## Sn2PbHgSeTe3 in Amm2
DFT (PBEsol) results
mixing energy relative to Pb3HgSeTe3 and Sn3HgSeTe3 in the Amm2 structure: -0.216 meV/atom